Simulation summary

We ran optB88-vdW//r²SCAN+rVV10 on the reaction N-H* + butanal → N-(butanal·H)* on β-Si3N4(0001) with 6.0 × 10¹⁴ cm⁻² OH and 6.0 × 10¹⁴ cm⁻² NH (surface cell area 1.50 nm²) (remark: r2SCAN+rVV10 missed its lab check on barriers; a lower path may exist; the slab has a lower form) and found that its activation barrier (from the adsorbed state) is 2.28 eV and its transition-state energy (relative to the separated reactants) is 1.44 eV.
When the etch step (*O)2(*SiH)SiF + HF(g) + H2O(g) → (*O)(*SiH)SiF2 + *OH + H2O(g) (HF breaking the Si-O back bond, with H2O as the proton's relay; O inserted in two of its back bonds) on (2×1) Si(100) with one hydrogen atom chemisorbed on each atom of the surface dimers (cell area 1.18 nm²) is calculated with r²SCAN+rVV10 (remark: this method missed its lab check on barriers), the activation barrier (from the adsorbed state) is 0.70 eV, the transition-state energy (relative to the separated reactants) is -0.21 eV and the reverse barrier (from the adsorbed products) is 0.74 eV.
When the reaction C2H2(g) → C2H2* (addition to dangling bonds; one C atom bonds to the bare site) at a bare Si atom at a step's edge on otherwise H-covered 4H-SiC(000-1) with bilayer steps (a neighbouring Si bears H, 2.62 nm² cell) is calculated with ωB97M-V//r²SCAN+rVV10 with a CCSD(T) cluster correction (remark: r2SCAN+rVV10 missed its lab check on barriers; a lower path may exist), the activation barrier (from the adsorbed state) is 0.21 eV, the transition-state energy (relative to the separated reactants) is -0.05 eV, the reverse barrier is 1.09 eV and the overall barrier (largest rise from any state to a later one) is 0.21 eV.
When the reaction Ru(EtCp)* + H2 → RuH(EtCp)* + H* (with that H on an atom that held the fragment) on amorphous Al2O3 with 7.2 OH per nm², carrying the product of O-H* + Ru(EtCp)2 → O-Ru(EtCp)* + EtCpH (1.11 nm² cell) is calculated with rev-vdW-DF2//r²SCAN+rVV10 (remark: not checked against measurements; one patch of a glass that a learned potential made; the adsorbed molecule has a nearly broken bond; the slab has a lower form), the activation barrier (from the adsorbed state) is 0.76 eV.
We ran RPBE//r²SCAN+rVV10 on the reaction C4H10N* → C4H9N + H* at a full inhibitor layer of butylamine (bound by BuNH2 → C4H10N* + ½ H2; 6.1 per nm²) on clean (111) surface of copper (surface cell area 1.48 nm²) (remark: r2SCAN+rVV10 missed its lab check on layers' densities and losses) and found that its activation barrier is 1.36 eV, its reaction energy (to the adsorbed products) is 0.64 eV, its reaction energy (to the separated products) is -0.55 eV and its desorption energy of the gaseous product is -1.20 eV.
When the etch step (*O)SiCl3 + HCl(g) + H2O(g) → *OH + H2O(g) + SiCl4(g) (HCl breaking the last Si-O back bond, with H2O as the proton's relay; once the site has reacted with 2 HCl) on amorphous SiO2 surface bearing 4.1 OH per square nanometer (site: Si, initial bonds: O 1.61 Å, Cl 2.01 Å, Cl 2.03 Å, Cl 2.04 Å, bond broken: 1.61 Å, cell area: 1.45 nm²) is calculated with HSE06-D3(BJ)//r²SCAN+rVV10 with a CCSD(T) cluster correction (remark: r2SCAN+rVV10 missed its lab check on barriers; a proton is already shared or passed in the adsorbed state; one patch of a glass that a learned potential made; one site of one small amorphous model; the surface is metastable, as it has a lower form), the activation barrier (from the adsorbed state) is 1.29 eV and the overall barrier (largest rise from any state to a later one, desorption included) is 1.29 eV.
We ran ωB97M-V//r²SCAN+rVV10 on the reaction Br* + H* → HBr(g) (recombinative desorption) at the two atoms of one dimer (Si-Br and Ge-H) on otherwise H-passivated Si(001)-2×1 surface (2.36 nm² supercell) (remark: r2SCAN+rVV10 missed its lab check on barriers; no saddle was found) and found that its activation barrier is 2.88 eV.
We ran r²SCAN+rVV10 on the etch step SOCl2(g) → Cl (on 3 Mo) + SOCl (near the surface, with no covalent bond to it) (SOCl2 breaking its S-Cl bond) on monolayer MoS2, with one top S in 16 missing (cell area 1.40 nm²) (remark: not checked against measurements; the path was followed in a higher electronic state) and found that its activation barrier (from the adsorbed state) is 0.23 eV, its transition-state energy (relative to the separated reactants) is -0.17 eV, its reverse barrier is 1.05 eV and its overall barrier (largest rise from any state to a later one) is 0.23 eV.